Simulation summary

formula & space group & system & theory & result \\
\hline
Cu2 Mo1 Ti5 & #139 & - & DFT (r2SCAN) & cell parameter a 4.462 Å; cell length c 12.33 Å; calculated density 6.256 g/cm³; mean NN distance 2.695 Å \\
Ca1 Cu1 Ge3 Pd2 Sr1 & #1 & uniaxial strain ∥ [001]: +2% & DFT (r2SCAN) & cell parameter a 6.069 Å; cell length b 6.077 Å; cell length c 9.034 Å; calculated density 6.401 g/cm³; mean NN distance 2.643 Å; shortest center-to-vertex distance in the Cu coordination polyhedron 2.387 Å \\
Ti2NbB4 & Immm & - & DFT (r2SCAN) & cell parameter a 3.062 Å; cell length b 3.287 Å; cell length c 13.83 Å; calculated density 5.532 g/cm³; mean NN distance 2.039 Å \\
C$_2$H$_{12}$Ga$_2$N$_2$ & #14 & - & HSE06+D3 & cell parameter a 4.967 Å; cell length b 7.208 Å; cell length c 10.84 Å; calculated density 1.943 g/cm³; mean NN distance 1.228 Å; interaxial angle β in the conventional cell 116.2 deg \\
Rh1 Y3 Zn2 & #123 & - & DFT (r2SCAN) & cell parameter a 3.508 Å; cell length c 10.57 Å; calculated density 6.390 g/cm³; mean NN distance 3.016 Å \\
Rh5 Ta3 & #65 & +1.2% (010) biaxial strain & DFT (r2SCAN) & cell parameter a 7.666 Å; cell length b 8.019 Å; cell length c 4.011 Å; calculated density 14.24 g/cm³; mean NN distance 2.693 Å; shortest center-to-vertex distance in the Ta coordination polyhedron 2.656 Å \\
Se1 Sn2 Te2 & #36 & - & DFT-PBEsol & cell parameter a 4.146 Å; cell length b 23.54 Å; cell length c 5.955 Å; calculated density 6.532 g/cm³; mean NN distance 2.913 Å; shortest center-to-vertex distance in the Se coordination polyhedron 2.796 Å \\
Al1 Co6 Ni1 & #123 & - & DFT-PBEsol & cell parameter a 3.479 Å; cell length c 7.034 Å; calculated density 8.566 g/cm³; mean NN distance 2.442 Å \\